Calculated properties

Meep, on r2SCAN+rVV10 predicts that In3CuAs2Se2 (P-4m2, no. 115) has a wire-grid extinction ratio at 365 nm of 20.1 dB and a wire-grid transmittance at 365 nm of 70 %. Meep, on r2SCAN gives NbScGe (I4/mmm, no. 139) a wire-grid extinction ratio at 365 nm of 25.9 dB and a wire-grid transmittance at 365 nm of 65 %. Meep, on r2SCAN predicts that BiIn2Pu (P4/mmm, no. 123) has a wire-grid extinction ratio at 365 nm of 27.4 dB and a wire-grid transmittance at 365 nm of 69 %. Meep, on r2SCAN with the gap of HSE06 gives Zn2BaSb2 (Pnma, no. 62) a wire-grid extinction ratio at 365 nm of 41.0 dB and a wire-grid transmittance at 365 nm of 63 %. Meep, on r2SCAN gives Ti5Se4 (I4/m) a wire-grid extinction ratio at 365 nm of 16.0 dB and a wire-grid transmittance at 365 nm of 65 %. Meep, on PBEsol gives Pd4Co3 (R-3m, no. 166) (gap: HSE06, wavelength: 365, period: 100, width: 30, height: 150) a wire-grid extinction ratio at 365 nm of 25.5 dB and a wire-grid transmittance at 365 nm of 71 %. Meep, on r2SCAN gives W2BaO6 (Cmcm, no. 63) (gap: HSE06, wavelength: 365, period: 100, width: 30, height: 150) a wire-grid extinction ratio at 365 nm of 0.3 dB and a wire-grid transmittance at 365 nm of 95 %. Meep, on r2SCAN predicts that TaSc2C2 (C2/c, no. 15) has a wire-grid extinction ratio at 365 nm of 21.3 dB and a wire-grid transmittance at 365 nm of 66 %. Meep, on r2SCAN gives Zn17Y2 (R-3m, no. 166) a wire-grid extinction ratio at 365 nm of 32.8 dB and a wire-grid transmittance at 365 nm of 73 %. Meep, on r2SCAN+rVV10 predicts that Sn2Ba3 (P4/mbm, no. 127) has a wire-grid extinction ratio at 365 nm of 19.3 dB and a wire-grid transmittance at 365 nm of 64 %. Meep, on r2SCAN predicts that Pd3V (Pm-3m, no. 221) has a wire-grid extinction ratio at 365 nm of 33.7 dB and a wire-grid transmittance at 365 nm of 69 %. Meep, on r2SCAN+U with the gap of HSE06 gives orthorhombic lanthanum iron oxide (Pnma, no. 62) a wire-grid extinction ratio at 365 nm of 0.3 dB and a wire-grid transmittance at 365 nm of 96 %. Meep, on r2SCAN gives NiSrSi (P-6m2, no. 187) a wire-grid extinction ratio at 365 nm of 10.8 dB and a wire-grid transmittance at 365 nm of 57 %. Meep, on r2SCAN with the gap of HSE06 gives NaCrSe2 (R-3m) a wire-grid extinction ratio at 365 nm of 15.1 dB and a wire-grid transmittance at 365 nm of 71 %. Meep, on r2SCAN gives CuHf2Si4 (Cmcm, no. 63) a wire-grid extinction ratio at 365 nm of 35.9 dB and a wire-grid transmittance at 365 nm of 64 %. Meep, on r2SCAN gives Pd3Sn2As (Cmc21) a wire-grid extinction ratio at 365 nm of 26.2 dB and a wire-grid transmittance at 365 nm of 67 %.